Q: What does LAK give for a sheet of Cr2AsPS8 (remark: doubtful: it includes the strain energy of another functional's geometry)?
A: The energy of mixing from CrPS4 and CrAsS4 as such sheets is 2.458 meV/atom.